Cu (111), bare, reaction SiMe2(C2H4CF3)(NMe2) → C7H15F3NSi* + H* (by C-H scission; SiMe2(C2H4CF3)(NMe2) = (dimethylamino)dimethyl(3,3,3-trifluoropropyl)silane), 0.88 nm² cell, gas at 10 Pa by transition-state theory on rev-vdW-DF2//r²SCAN+rVV10 (remark: this method missed its lab check on sticking probabilities; assumes that the H is carried off; crowded by its periodic images) => log10 of the net rate per site in s⁻¹, ignoring competing reactions (150 °C) -2.2, log10 of the net rate per site in s⁻¹, ignoring competing reactions (250 °C) -2.2, log10 of the net rate per site in s⁻¹, ignoring competing reactions (350 °C) -2.1, log10 of the net rate per site in s⁻¹, ignoring competing reactions (450 °C) -2.0
t-HfO₂ (101) slab in vacuum (P42/nmc, 6 cation layers), indexed on a 3.6 × 3.6 × 5.2 Å cell, bare, doped with 1 Zr for Hf per 45 Å² cell, dopants in the second cation layer by one-shot HSE06 on r²SCAN+rVV10 orbitals and geometries (remark: the same calculation in r2SCAN+rVV10 missed its lab check; the doped film is only metastable; the doped film is only metastable with the dopants in the middle) => segregation energy from the film's middle (negative if favorable) 0.006 eV per Zr
O-covered Ir(111) (0.25 ML, fcc sites, 2×2), Si atom (in Cl3Si; bonded to 3 Cl, and to O of the surface) of reacted SiCl4 (split into Cl3Si (on Ir and O) and Cl (on Ir)), coverage 0.98 per nm² by RPBE ΔSCF on r²SCAN+rVV10 geometries (remark: its lab check passed, but had no case like this; other products may be lower) => core-level Si 2p3/2 binding energy (from the Fermi level, calibrated to one measured line) 102.03 eV
amorphous HfO₂ with 6.7 OH/nm², tetrakis(dimethylamido)hafnium adsorbed on a full inhibitor layer of 1,2,4-triazole (bound by triazole + OH* → C2H2N3* + H2O; 4.2 per nm²), 1.19 nm² cell by optB88-vdW//r²SCAN+rVV10 (remark: not checked against measurements; one patch of a glass that a learned potential made) => molecular adsorption energy (negative if bound) -1.49 eV
amorphous InGaZnO4 of low density (5.24 g/cm³), In atom (with a share of the trapped electrons; neighbours O at 2.12, 2.14, 2.39 and 2.43 Å; nearest metal Ga at 2.64 Å; 1.92 Å from the defect) at an O vacancy (charge 0; the missing O was bonded to 1 In, 1 Ga and 2 Zn; nearest metals Ga at 1.5 Å, In at 1.9 Å, Zn at 2.4 Å, Zn at 2.5 Å and Zn at 3.6 Å) by HSE06 ΔSCF on r²SCAN geometries (remark: not checked against measurements; a learned potential made the glass) => core-level In 3d binding-energy shift (relative to its element's mean in the defect-free film) 0.01 eV
diamond cubic Si in Fd-3m, interstitial C next to interstitial N, charge -1, Cs symmetry, local vibrational mode: the 2nd highest of 6 by r²SCAN => harmonic wavenumber 1019 cm-1, harmonic wavenumber (64-site cell, one k-point) 1021 cm-1, harmonic wavenumber (¹⁵N in place of ¹⁴N at the defect's N) 993 cm-1, harmonic wavenumber (¹³C in place of ¹²C at the defect's C) 1014 cm-1, harmonic wavenumber (³⁰Si in place of ²⁸Si at a Si 1.71 Å from the defect's N) 1016 cm-1
W in Im-3m, in biaxial tension in (110), equal strains in the plane, free along its normal by r²SCAN => volume change (at 0.8% biaxial strain) 1.0 %, volume change (at 2% biaxial strain) 2.4 %, volume change (at 4% biaxial strain) 4.6 %, volume change (at 6% biaxial strain) 6.8 %, volume change (at 8% biaxial strain) 8.7 %
Ta(CH₃O)₃* + NH₃* formation from Ta(CH₃O)₃(NH₃)* on the (101̄1) plane of ε-TaN with a terminating N layer by harmonic transition-state theory on optB88-vdW//rev-vdW-DF2 (remark: the same calculation in rev-vdW-DF2 missed its lab check on barriers) => log10 of the forward rate constant in s⁻¹ (200 °C) 4.2, log10 of the forward rate constant in s⁻¹ (300 °C) 5.9, log10 of the forward rate constant in s⁻¹ (400 °C) 7.1, log10 of the backward rate constant in s⁻¹ (300 °C, per site at unit coverages) -2.8
hydroxylated monoclinic ZrO2(-111), with 4.5 bridging OH per nm², reaction O-H* + MoO2Cl2 → O-MoO2Cl* + HCl at a full inhibitor layer of butanethiol (bound by BuSH + OH* → C4H9S* + H2O; 3.0 per nm²), less one molecule per cell,, 1.33 nm² cell by optB88-vdW//r²SCAN+rVV10 (remark: not checked against measurements; the separated products may be too high) => reaction energy (from the separated reactants to the separated products) -0.47 eV
gaseous Co(CO)2(NO)(NCMe), name: (acetonitrile)dicarbonyl(nitrosyl)cobalt by ωB97M-V without VV10//ωB97X-D3(BJ) (remark: not checked against measurements; spin-contaminated) => mean static electronic polarizability 16.5 Å³
the reaction SiH3F* → SiH2F* + H* on Si-terminated NiSi2(111) by RPBE//rev-vdW-DF2 => activation barrier from the adsorbed reactant 0.87 eV, energy of the transition state relative to the gas-phase reactant 0.96 eV
scission of surface-bound Al(CH₃)₃ into surface-bound Al(CH₃)₂ and CH₃ on Mo(111) by optB88-vdW//rev-vdW-DF2 (remark: this method puts whole depositions too far uphill) => reaction energy (each species adsorbed separately) 0.05 eV